Calculated properties

Compound; System; Functional; Remark; Result
TiN(111), with a full layer of O in the places of the next N, and H on one O in three, carrying the product of O-H* + CoCp(CO)2 → O-Co(CO)2* + CpH; reaction Co(CO)2* + H2 → Co(CO)(H2)* + CO, simulation cell cross-section 0.93 nm²; r2SCAN+rVV10; "not checked against measurements; includes a rearrangement of the surface; the precursor's own reaction is doubtful"; E_a from the adsorbed state 1.41 eV
Cl- and NH-capped β-Si₃N₄(0001) (6.0 and 6.0 sites/nm², respectively); reaction Cl* + HfCp(NMe2)3 → NMe2* + Hf(C5H5)Cl(NMe2)2 (HfCp(NMe2)3 = (cyclopentadienyl)tris(dimethylamido)hafnium), in-plane cell area 1.50 nm², pressure of the gas 10 Pa; transition-state theory on ωB97M-V//r2SCAN+rVV10; r2SCAN+rVV10 missed its lab check on sticking probabilities; "E_a(from adsorbed state, 250 °C) in the Arrhenius rate law 2.66 eV; lg(k/s⁻¹) for the reaction starting from the adsorbed state, 250 °C -17.1; log10 of the reverse rate constant in s⁻¹ at 250 °C -23.0; log10 of the reaction probability at 250 °C -29.9"
amorphous HfO₂ film surface with an areal OH density of 6.7/nm²; "HfCl4 adsorbed on a full inhibitor layer of acetylacetone (enol) (bound by Hacac + OH* → C5H7O2* + H2O; 3.3 per nm²), simulation cell cross-section 1.19 nm²"; transition-state theory on ωB97M-V//r2SCAN+rVV10; "not checked against measurements; one patch of a glass that a learned potential made; the adsorbed precursor has a lower state, perhaps behind a barrier; with estimated vibrations"; "Arrhenius activation energy of molecular desorption at 250 °C 0.73 eV; log10 of the molecular desorption rate constant in s⁻¹ at 150 °C 9.4; log10 of the molecular desorption rate constant in s⁻¹ at 250 °C 11.1; log10 of the molecular desorption rate constant in s⁻¹ at 350 °C 12.3"
Si(100)-(2×1), with one H on each dimer atom, carrying the product of Si-H* + Ru(cymene)(chd) → Si-Ru(cymene)(chd·H)*; reaction Ru(cymene)(chd·H)* + H2 → Ru(chd·H)(H2)* + cymene (with further changes of bonds), 1.18 nm² cell; r2SCAN+rVV10; "not checked against measurements; a lower path may exist; the precursor's own reaction is doubtful"; "E_a from the adsorbed state 1.13 eV; E_TS − E(separated reactants) 1.07 eV"
clean W(110); "reaction ZrCp(NMe2)3 → C11H22N3Zr* + H* (by C-H scission; ZrCp(NMe2)3 = (cyclopentadienyl)tris(dimethylamido)zirconium) at a full inhibitor layer of (dimethylamino)trimethylsilane (bound by SiMe3(NMe2) → SiC5H14N* + ½ H2; 2.0 per nm²), less one molecule per cell,, in-plane cell area 1.48 nm², pressure of the gas 10 Pa"; transition-state theory on r2SCAN+rVV10; "not checked against measurements; an unconfirmed saddle; with estimated vibrations"; "E_a(from adsorbed state, 250 °C) in the Arrhenius rate law 0.29 eV; log10 of the forward prefactor in s⁻¹ at 250 °C, with the adsorbed state as the initial state 13.1; lg(k/s⁻¹) for the reaction starting from the adsorbed state, 250 °C 10.3; log10 of the reverse rate constant in s⁻¹ at 250 °C 5.5; log10 of the reaction probability at 250 °C 0.0"
amorphous Al₂O₃ film surface with an areal OH density of 7.2/nm²; reaction O-H* + Ru(EtCp)(NC4H4) → O-Ru(NC4H4)* + EtCpH (Ru(EtCp)(NC4H4) = (ethylcyclopentadienyl)(pyrrolyl)ruthenium), in-plane cell area 1.11 nm², pressure of the gas 10 Pa; transition-state theory on HSE06-D3(BJ)//r2SCAN+rVV10; "r2SCAN+rVV10 missed its lab check on sticking probabilities; a lower path may exist; an upper limit; one patch of a glass that a learned potential made; the slab has a lower form"; "log10 of the net turnover frequency in s⁻¹ at 150 °C, neglecting competing reactions -22.3; log10 of the net turnover frequency in s⁻¹ at 350 °C, neglecting competing reactions -11.1; log10 of the net turnover frequency in s⁻¹ at 450 °C, neglecting competing reactions -9.2"
hydroxylated rutile SnO₂(110) carrying 4.7 terminal OH per nm² and 4.7 bridging OH per nm²; "reaction O-[C3H9Si]* + HfCl4 → O-HfCl3* + [C3H9Si]Cl at a full inhibitor layer of (dimethylamino)trimethylsilane (bound by SiMe3(NMe2) + H* → SiC3H9* + C2H7N; 2.3 per nm²), simulation cell cross-section 1.29 nm²"; rev-vdW-DF2//r2SCAN+rVV10; "not checked against measurements; sensitive to the slab's thickness; the top may be a constrained point on the way into the layer"; E_TS − E(separated reactants) 1.29 eV
amorphous WO₃ with 4.1 OH/nm² (model of the native oxide on W); "HfCl4 adsorbed on a full inhibitor layer of butylphosphonic acid (bound by BuPO3H2 + OH* → PC4H10O3* + H2O; 1.4 per nm²), in-plane cell area 1.46 nm², pressure of the gas 10 Pa"; transition-state theory on optB88-vdW//r2SCAN+rVV10; "not checked against measurements; one patch of a glass that a learned potential made; the adsorbed precursor has a lower state, perhaps behind a barrier; with estimated vibrations"; base-10 logarithm of the equilibrium fractional coverage of the intact adsorbate at 250 °C, without reactions -2.1
pristine C54-TiSi₂(001); "reaction Hf(NMe2)4 → C8H23HfN4* + H* (by C-H scission; Hf(NMe2)4 = tetrakis(dimethylamido)hafnium) at a full inhibitor layer of bis(dimethylamino)dimethylsilane (bound by SiMe2(NMe2)2 → SiC4H12N* + C2H6N*; 1.3 per nm²), in-plane cell area 1.57 nm², pressure of the gas 10 Pa"; transition-state theory on optB88-vdW//r2SCAN+rVV10; "not checked against measurements; the slab has a lower form; with estimated vibrations"; "lg(k/s⁻¹) for the reaction starting from the adsorbed state, 250 °C -5.6; log10 of the reaction probability at 250 °C -17.3"
wurtzite CoO(0001) with 5.7 bridging OH per nm² (a model of native cobalt oxide); MoO2Br2 adsorbed, simulation cell cross-section 1.40 nm²; r2SCAN+rVV10; includes a rearrangement of the surface; "shortest Mo–O distance between the molecule and the surface (Mo in the molecule, O in the surface) 1.79 Å; shortest Br–Co distance between the molecule and the surface (Br in the molecule, Co in the surface) 2.46 Å; shortest O–Co distance between the molecule and the surface (O in the molecule, Co in the surface) 1.95 Å; Δd_max(Mo–Br)/d_0 upon adsorption 17 %; net QTAIM (Bader) charge of the adsorbed species -0.54 e"
bare Mo(110); "reaction Si(OH)(OtBu)3 → Si(OtBu)3* + OH* (Si(OH)(OtBu)3 = tris(tert-butoxy)(hydroxy)silane) at a full inhibitor layer of (dimethylamino)trimethylsilane (bound by SiMe3(NMe2) → SiC5H14N* + ½ H2; 2.0 per nm²), less one molecule per cell,, 1.54 nm² cell, gas at 10 Pa"; transition-state theory on rev-vdW-DF2//r2SCAN+rVV10; "not checked against measurements; from a constrained structure, not a true saddle; the product can fall back, so it assumes a further step that takes 1 s; with estimated vibrations"; "log10 of the net turnover frequency in s⁻¹ at 150 °C, neglecting competing reactions -3.7; log10 of the net turnover frequency in s⁻¹ at 250 °C, neglecting competing reactions -6.1; log10 of the net turnover frequency in s⁻¹ at 350 °C, neglecting competing reactions -7.8"
clean Ru(0001); "reaction HfCl4 → HfCl3* + Cl* at a full inhibitor layer of p-toluidine (bound by toluidine → C7H8N* + ½ H2; 1.9 per nm²), simulation cell cross-section 1.57 nm²"; optB88-vdW//r2SCAN+rVV10; "not checked against measurements; an unconfirmed saddle; the inhibitors move aside, over an unknown barrier; the top may be a constrained point on the way into the layer"; "E_TS − E(separated reactants) -1.10 eV; E_a from the adsorbed state -0.02 eV; inhibitor-induced shift in transition-state energy (inhibited minus uninhibited surface, each at its best site) 1.15 eV"
SiC (4H polytype, (0001) surface, one H bound to each top Si); reaction Si-H* + Hf(OtBu)4 → Si-OtBu* + HfH(OtBu)3 (Hf(OtBu)4 = tetrakis(tert-butoxo)hafnium), in-plane cell area 1.56 nm², pressure of the gas 10 Pa; transition-state theory on HSE06-D3(BJ)//r2SCAN+rVV10; "r2SCAN+rVV10 missed its lab check on sticking probabilities; a lower path may exist; on the hexagonally stacked one of this polytype's two terraces; with estimated vibrations"; lg(k/s⁻¹) for the reaction starting from the adsorbed state, 250 °C -19.3
clean Cu(111); "reaction [C4H9S]* + RuCpEt(CO)2 → Et* + [C4H9S]Ru(C5H5)(CO)2 (RuCpEt(CO)2 = dicarbonyl(cyclopentadienyl)(ethyl)ruthenium) at a full inhibitor layer of butanethiol (bound by BuSH → C4H9S* + ½ H2; 6.1 per nm²), simulation cell cross-section 1.48 nm²"; rev-vdW-DF2//r2SCAN+rVV10; "not checked against measurements; a surface atom is drawn up, over an unknown barrier; an inhibitor lifts off the surface, over an unknown barrier; from a constrained structure, not a true saddle"; "E_TS − E(separated reactants) 4.63 eV; E_a from the adsorbed state 4.98 eV"
clean TiC(100) surface; "reaction Ru(tmm)(CO)3 → Ru(tmm)(CO)2* + CO* (Ru(tmm)(CO)3 = tricarbonyl(trimethylenemethane)ruthenium) at a full inhibitor layer of butanethiol (bound by BuSH → C4H9S* + H*; 2.5 per nm²), in-plane cell area 1.21 nm², pressure of the gas 10 Pa"; transition-state theory on rev-vdW-DF2//r2SCAN+rVV10; "not checked against measurements; an unconfirmed saddle; with estimated vibrations"; "E_a(from adsorbed state, 250 °C) in the Arrhenius rate law 0.74 eV; lg(k/s⁻¹) for the reaction starting from the adsorbed state, 250 °C 3.6; log10 of the reverse rate constant in s⁻¹ at 250 °C 6.9; log10 of the site-normalized forward reaction rate in s⁻¹ at 250 °C, treating the reaction as irreversible -5.8"
amorphous SiO₂ film surface with an areal OH density of 4.1/nm²; reaction O-H* + Cu(dmap)2 → O-Cu(dmap)* + Hdmap (Cu(dmap)2 = bis(1-dimethylamino-2-propoxo)copper), in-plane cell area 1.45 nm², pressure of the gas 10 Pa; transition-state theory on r2SCAN+rVV10; "not checked against measurements; one patch of a glass that a learned potential made; the slab has a lower form"; "E_a,des of the gaseous product at 250 °C (Arrhenius) 1.05 eV; log10 of the prefactor of desorption of the gaseous product in s⁻¹ at 250 °C 19.1; log10 of the desorption rate constant of the gaseous product in s⁻¹ at 250 °C 9.0"
clean Co(0001); dicarbonyl(cyclopentadienyl)cobalt adsorbed, simulation cell cross-section 0.84 nm²; RPBE//r2SCAN+rVV10; not checked against measurements; energy change on adsorption of the intact molecule (negative if bound) -0.56 eV
native oxide of molybdenum, modeled as amorphous MoO₃ with 4.1 OH per nm²; bis(cyclopentadienyl)ruthenium adsorbed, simulation cell cross-section 1.46 nm²; HSE06-D3(BJ)//r2SCAN+rVV10; "not checked against measurements; a structure isn't fully relaxed; an electron probably moves on adsorption; its electronic state is in doubt; one patch of a glass that a learned potential made; the adsorbed molecule is an ion"; energy change on adsorption of the intact molecule (negative if bound) -1.37 eV
bare cubic TaN(100), distorted; reaction Ru(EtCp)2 → Ru(EtCp)* + EtCp* (Ru(EtCp)2 = bis(ethylcyclopentadienyl)ruthenium), 1.54 nm² cell; r2SCAN+rVV10; "this method missed its lab check on barriers; a higher saddle may lie on the way; a structure isn't fully relaxed; the ideal slab's distortion is peculiar to this cell; the saddle may be that of another motion"; "E_a from the adsorbed state 0.89 eV; E_TS − E(separated reactants) -0.30 eV"
clean Pt(111); "reaction C4H9S* → C4H9* + S* at a full inhibitor layer of butanethiol (bound by BuSH → C4H9S* + ½ H2; 5.4 per nm²), simulation cell cross-section 1.67 nm²"; r2SCAN+rVV10; "this method missed its lab check on layers' densities and losses; the products may lie far above their lowest places; the reference surface relaxed to a lower form"; E_rxn, adsorbed final state 0.04 eV
clean NiAl(110) surface; "reaction MoO2Cl2 → MoO2Cl* + Cl* at a full inhibitor layer of aniline (bound by aniline → C6H6N* + ½ H2; 4.3 per nm²), in-plane cell area 0.92 nm², pressure of the gas 10 Pa"; transition-state theory on r2SCAN+rVV10; "not checked against measurements; from a constrained structure, not a true saddle; the inhibitors move aside, over an unknown barrier; the top may be a constrained point on the way into the layer; with estimated vibrations"; "log10 of the forward prefactor in s⁻¹ at 400 °C, with the adsorbed state as the initial state 12.2; lg(k/s⁻¹) for the reaction starting from the adsorbed state, 400 °C 1.6"
clean Rh(111); "reaction HfCl4 → HfCl3* + Cl* at a full inhibitor layer of butanethiol (bound by BuSH → C4H9S* + ½ H2; 7.0 per nm²), less one molecule per cell,, in-plane cell area 0.99 nm², pressure of the gas 10 Pa"; transition-state theory on rev-vdW-DF2//r2SCAN+rVV10; "not checked against measurements; from a constrained structure, not a true saddle; its electronic state is in doubt; r2SCAN+rVV10's magnetism here may be an artefact; the inhibitors move aside, over an unknown barrier; the reference layer relaxed to a lower form; the top may be a constrained point on the way into the layer; with estimated vibrations"; lg(k/s⁻¹) for the reaction starting from the adsorbed state, 250 °C -19.5